{"compound": "Y8SiSe3S4", "space_group": "R-3m", "system": "I substituting for Se, 1 in 6", "method": "DFT-PBEsol", "substitutional energy [eV]": 2.07}
{"compound": "beta-Sr2SiO4", "system": "Cu incorporated on the Si sublattice, on 1 of 4 sublattice sites", "method": "r2SCAN+rVV10", "substitutional energy [eV]": 10.04}
{"compound": "Ba5Cr5O14", "space_group": "P-3m1", "system": "W substituting for Cr (site 3 of 3), 1 in 5", "method": "r2SCAN+rVV10", "remark": "not the ground state", "substitutional energy [eV]": 0.59}
{"compound": "NiAs-type TiSe", "space_group": "P63/mmc", "system": "Hf substituting for Ti, 1 in 18", "method": "DFT-PBEsol", "substitutional energy [eV]": 0.19}
{"compound": "stannite-type Cu2ZnGeSe4", "system": "vanadium incorporated on the Cu sublattice, on 1 of 8 sublattice sites", "method": "DFT-PBEsol", "remark": "doubtful", "substitutional energy [eV]": 0.81}
{"compound": "Sb2S2Te", "space_group": "R3m", "system": "Ge incorporated on the Sb sublattice (next to 3 S and 3 Te), on 1 of 14 sublattice sites", "method": "rVV10", "substitutional energy [eV]": 0.35}
{"compound": "AuCu3", "space_group": "P6_3/mmc", "system": "Li incorporated on the Cu sublattice, on 1 of 18 sublattice sites", "method": "DFT-PBEsol", "substitutional energy [eV]": -0.60}
{"compound": "Cu2ZnSiSe2Te2", "space_group": "C2", "system": "B incorporated on the Si sublattice, on 1 of 4 sublattice sites", "method": "DFT-r2SCAN", "substitutional energy [eV]": 1.12}
{"compound": "Hf6PdAs2", "space_group": "P31m", "system": "Y substituting for Hf (4-fold site), 1 in 18", "method": "SOGGA", "substitutional energy [eV]": 0.62}
{"compound": "monoclinic ZrO2", "space_group": "P21/c", "system": "Pt substituting for Zr, 1 in 8", "method": "SOGGA", "substitutional energy [eV]": 9.87}
{"compound": "Ca2CoNiN2", "space_group": "P4_2/mnm", "system": "C incorporated on the N sublattice, on 1 of 8 sublattice sites", "method": "r2SCAN+rVV10", "remark": "doubtful: it includes the strain energy of another functional's geometry", "substitutional energy [eV]": 2.13}
{"compound": "α-TiAu", "system": "Cu incorporated on the Ti sublattice, on 1 of 16 sublattice sites", "method": "vdW-DF-C09", "remark": "doubtful: it includes the strain energy of another functional's geometry", "substitutional energy [eV]": 1.69}